{"formula": "YPt2Ge", "sg": "P63/mmc, #194", "case": "(10-10) surface plane, film thickness 15.0 Å", "xc": "r²SCAN", "remark": "doubtful", "density of states within about 0.2 eV of the Fermi energy [states/eV per atom]": 0.362}
{"formula": "NbW2Mo", "sg": "Fm-3m, #225", "xc": "HSE06", "density of states within about 0.2 eV of the Fermi energy [states/eV per atom]": 0.323, "mean Fermi speed [10⁵ m/s]": 9.297}
{"formula": "LaAuAl", "sg": "Imm2, #44", "case": "(1 0 0) surface plane, film thickness 9.2 Å", "xc": "HSE06", "density of states within about 0.2 eV of the Fermi energy [states/eV per atom]": 0.691}
{"formula": "HfTi4C2N3", "sg": "I4mm", "case": "(110) surface, 8.6 Å film", "xc": "HSE06", "density of states within about 0.2 eV of the Fermi energy [states/eV per atom]": 0.235}